Computed values

Compound; Space group; System; Theory; Remark; Result
anatase cell of 8 TiO₂ units with 2 Sc and 2 Ta occupying Ti positions; -; energetically preferred among sampled configurations, mechanically free; HSE06 on r2SCAN+rVV10 geometries; "the same calculation in r2SCAN+rVV10 missed its lab check; these methods wrongly put other TiO2 phases below rutile"; relative energy (rutile = 0) -81.3 meV per formula unit
reconstructed hydroxylated hexagonal La₂O₃(0001) (OH-terminated) with 10.0 OH/nm² replaced by F; -; removal of one surface atom as LaF3(g), simulation cell with a 1.20 nm² cross-section parallel to the surface; RPBE//r2SCAN+rVV10; "not checked against measurements; a rebuilt layer, which a real surface needn't reach; an upper bound"; removal energy at the easiest site found, with any ligands taken from the surface 3.15 eV
(CH₃)₃CN-covered Si-terminated Mo₅Si₃(110); -; 1.68 nm² of surface per periodic cell; rev-vdW-DF2; -; "φ (coverage 0.6 nm⁻²) 4.57 eV; Bader net charge per adsorbed species (mean) at 0.6/nm² -1.16 e; φ (coverage 1.2 nm⁻²) 4.26 eV; Bader net charge per adsorbed species (mean) at 1.2/nm² -1.17 e; φ (coverage 1.8 nm⁻²) 3.99 eV; Bader net charge per adsorbed species (mean) at 1.8/nm² -1.18 e"
interstitial H in amorphous In-Ga-Zn oxide (In:Ga:Zn = 3:2:1); -; 174-atom sample no. 5, Fermi level at the conduction band minimum, against ½H2; HISS; "a learned potential made the glass; not checked against measurements"; "minimum formation energy among the sites for charge +1 -0.55 eV; formation energy at the most stable site in charge state -1 (hydride only at charge -1) 0.53 eV"
aqueous conversion of [Si(H2SiO4)(OH)3]⁻ (tetrahedral, singlet, ligand bound by 1 O, protonated at O ×2) to [Si(H3SiO4)(OH)4]⁻ (trigonal bipyramidal, singlet, ligand bound by 1 O, protonated at O ×3); -; "balanced by liquid water; ligand, in any protonation state: silicate"; PBE0-D3(BJ)/SMD//B3LYP-D4 with no outer waters; not checked against measurements; standard Gibbs energy change (ΔG°, 25 °C) 18.5 kJ mol⁻¹
H elimination from cyclo[CH₂CH₂CH₂CH₂CH₂CH₂CHCH]* to give cyclo[CH₂CH₂CH₂CHCH₂CH₂CHCH]* + H* on the Si-terminated (011) face of PtSi (b < a < c); -; -; optB88-vdW//rev-vdW-DF2; not checked against measurements; energy change of the surface reaction, each species adsorbed on its own -0.17 eV
amorphous In-Ga oxide (In:Ga = 1:1); -; "In atom (bonded to 5 O; 3.35 Å from the defect) at an O vacancy holding two H (charge +2; as one H on metal and a hydroxyl; the missing O was bonded to 1 In and 2 Ga; nearest metals In at 2.0 Å, Ga at 2.2 Å, Ga at 2.2 Å, Ga at 3.2 Å and In at 3.3 Å)"; DFT (r2SCAN); "such values missed their lab check, which had only other elements; a learned potential made the glass; the structure isn't a minimum in HSE06"; "¹¹⁵In NMR quadrupolar coupling parameter C_Q -232 MHz; EFG asymmetry parameter η 0.26"
gas-phase reaction MoO2Cl2 + H2 → MoO2HCl + HCl; -; -; ωB97M-V//PBE0-D3(BJ); not checked against measurements; "one-step barrier height in enthalpy at 298 K with respect to the free reactants 146.7 kJ mol⁻¹; apparent Gibbs free energy barrier of the single step at 298 K and 1 bar, relative to infinitely separated reactants 179 kJ mol⁻¹; apparent Gibbs free energy barrier of the single step at 500 K and 1 bar, relative to infinitely separated reactants 202 kJ mol⁻¹; apparent Gibbs free energy barrier of the single step at 700 K and 1 bar, relative to infinitely separated reactants 227 kJ mol⁻¹"
substitutional Mg on the Al site at the 180° domain wall lying in the (21-30) plane of wurtzite AlN; -; inversion domain boundary (IDB*) stepping via migration of its kinks, kink spacing 2½ cells, -2% biaxial strain normal to the polar axis, q = -1, 81 Å² of wall per defect; HSE06 on r2SCAN+rVV10 geometries; "not checked against measurements; uncorrected for its images' field, which can attract the wall"; magnitude of ΔE between the domains on either side of the wall 0.000 eV
a-InZnO (In:Zn = 2:1); -; "In atom (bonded to 6 O; 3.52 Å from the defect) at an O vacancy holding two H (charge 0; as two H on metals; the missing O was bonded to 4 In; nearest metals In at 2.1 Å, In at 2.2 Å, In at 2.7 Å, In at 3.0 Å and In at 3.5 Å)"; LAK on r2SCAN geometries; "such values missed their lab check, which had only other elements; a learned potential made the glass; the structure isn't a minimum in HSE06"; ¹¹⁵In NMR quadrupolar coupling parameter C_Q -229 MHz
interstitial O₂ in an amorphous In–Ga–Zn oxide with atomic ratio In:Ga:Zn = 3:1:2; -; at a site next to a void, relaxing in charge state 0 to triplet O₂ with one O–In bond of 2.59 Å and the other O not bonded to any metal; HISS; "a learned potential made the glass; not checked against measurements, and a related check on crystals missed; one site in one model"; "(0/-2) charge transition level below the CBM 0.67 eV; (0/-1) charge transition level below the CBM 0.92 eV; (-1/-2) charge transition level below the CBM 0.43 eV"
methylated amorphous SiO2 (a model of SiOCH), with 2.8 Si-CH3 and 1.4 OH per nm²; -; reaction O-H* + SiH4 → O-SiH3* + H2, 1.45 nm² cell; r2SCAN+rVV10; "one patch of a glass that a learned potential made; the slab may have a lower form"; "net Bader charge of the reacting O atom at the TS -1.55 e; net Bader charge of the reacting Si atom at the TS 2.87 e"
amorphous In-Ga-Zn-O (In:Ga:Zn = 4:2:3); -; "O atom (bonded to 2 In and 2 Zn; 3.82 Å from the defect) at interstitial H (charge +1; as a hydroxyl; nearest metals Zn at 2.4 Å, In at 2.5 Å, Zn at 2.5 Å, In at 2.6 Å and In at 2.6 Å)"; DFT (r2SCAN); "such values missed their lab check; a learned potential made the glass"; "¹⁷O quadrupole coupling C_Q (eQV_zz/h) 2.31 MHz; EFG asymmetry parameter η 0.52"
Al₂O₃(0001) (α phase, clean surface); -; ordered monolayer of the amine C8H19N (R-NH2 → RNH2*, R = octyl); BEEF-vdW on rev-vdW-DF2 geometries; this kind of calculation missed its lab check; optimal packing density among 2.56, 3.41 and 5.11 (lowest energy per molecule) 2.56 molecules/nm²
polar orthorhombic HfO₂; Pca2₁, #29; complex of a vacancy on the Hf sublattice and a vacancy on the O sublattice, charge -3, spin 1/2, on the O site with 3 Hf at a mean 2.10 Å, about C1 symmetry, nucleus: O with 2 Hf at 1.93 to 1.99 Å, 3.16 Å from the atom with the most spin; r2SCAN on HSE06 geometries; the electron may be partly the host's own; "¹⁷O quadrupolar coupling constant CQ -0.92 MHz; net spin within the atom's Voronoi cell 0.036 electrons"
Li_ad on free-standing ML h-BN; -; -; hybrid DFT (HSE06); such sites, shapes and spins missed their lab check; "M_tot (spin only, q = +1) 0.0 μB; nearest-neighbor distance of the Li atom (to N) in the +1 charge state 2.20 angstrom; net Bader charge of Li in the +1 charge state 0.92 e; M_tot (spin only, q = 0) 1 μB; nearest-neighbor distance of the Li atom (to N) in the 0 charge state 4.18 angstrom; net Bader charge of Li in the 0 charge state 0.05 e"
gas-phase dissociative ionization e⁻ + AlH2(iBu) → AlH2 + iBu⁺ (rearranged) + 2 e⁻; -; -; B2GP-PLYP-D3(BJ)//ωB97X-D3(BJ); not checked against measurements; thermochemical threshold at 0 K 9.72 eV
clean Ru(0001) compared with amorphous HfO₂ with an OH density of 6.7 nm⁻²; -; "initial uptake of tetrakis(dimethylamido)hafnium after the inhibitor acetylacetone (enol) (100 Pa; a full layer wherever it stays), precursor pressure at the surface 10 Pa"; transition-state theory on optB88-vdW//r2SCAN+rVV10 (no better than guessing on published processes); "r2SCAN+rVV10 missed its lab check on sticking probabilities; first steps on ideal surfaces, not a film's selectivity; one patch of a glass that a learned potential made; the limits are for a further step that takes 1 s or no time; this approach missed its lab check on selectivity; uptake on HfO2 may be too low"; "lower limit of log10 of the uptake-rate ratio Ru(0001)/HfO₂ at 150 °C 9.1; lower limit of log10 of the uptake-rate ratio Ru(0001)/HfO₂ at 250 °C 7.3; lower limit of log10 of the uptake-rate ratio Ru(0001)/HfO₂ at 350 °C 6.1; upper limit of log10 of the uptake rate on Ru(0001) over that on HfO₂ at 150 °C 15.2; upper limit of log10 of the uptake rate on Ru(0001) over that on HfO₂ at 250 °C 15.0; upper limit of log10 of the uptake rate on Ru(0001) over that on HfO₂ at 350 °C 13.3"
amorphous In-Ga-Zn oxide (In:Ga:Zn = 2:3:1); -; "O atom (bonded to 1 In, 2 Ga and 1 Zn; to 1 In and 2 Ga without the defect; 2.78 Å from the defect) at an O vacancy (charge +2; the missing O was bonded to 2 In, 1 Ga and 1 Zn; nearest metals Ga at 1.7 Å, Zn at 2.1 Å, In at 2.4 Å, In at 2.5 Å and In at 3.5 Å)"; LAK on r2SCAN geometries; "such values missed their lab check; a learned potential made the glass; includes a lasting rearrangement of the glass"; ¹⁷O quadrupole coupling C_Q (eQV_zz/h) 2.22 MHz
gas-phase ion-pair formation e⁻ + Ti(OMe)4 → Ti(OMe)3⁺ + OCH3⁻ + e⁻; -; -; PBE0-D3(BJ)//ωB97X-D3(BJ); not checked against measurements; thermochemical threshold at 0 K 9.06 eV
AuAl₂; Fm-3m, #225; H hopping between interstitial positions, H surrounded by 2 Al and 2 Au at the rate-determining saddle point for three-dimensional diffusion; DFT (r2SCAN); -; "vibrational quantum of H for the lower of two modes orthogonal to the reaction coordinate (rigid host) 42 meV; upper local-mode energy ħω_⊥ of hydrogen transverse to the path (frozen host) 206 meV"
gaseous Co(iPr-amd)3; -; iPr-amd: N,N'-diisopropylacetamidinato; r2SCAN-D4//PBE0-D3(BJ); -; triplet energy relative to the singlet state 52.3 kJ mol⁻¹
lone potassium adatom on suspended monolayer graphene with a subnanometre pore of one missing C6 ring, its 6 rim atoms replaced by nitrogen; -; -; RPBE on r2SCAN+rVV10 geometries; the same calculation in r2SCAN+rVV10 missed its lab check; "−ΔE_ads at the most stable site, relative to the free atom 4.10 eV; energy of the most strongly bound site measured from the adatom state on the pristine sheet -3.21 eV"
displacement of 2 H₂O from [Mn(H₂O)₆]²⁺(aq) by C₂H₄NO₂⁻(aq) to form [Mn(C₂H₄NO₂)(H₂O)₄]⁺(aq); -; ligand, in any protonation state: glycinate; ωB97M-V/SMD//B3LYP-D4 with no outer waters; "this method missed its lab check; the method's mean absolute error on like measurements is 8.1 log units"; "lg K for complex formation at 25 °C 10.6; standard Gibbs energy of reaction (ΔrG°) at 25 °C -60.5 kJ mol⁻¹"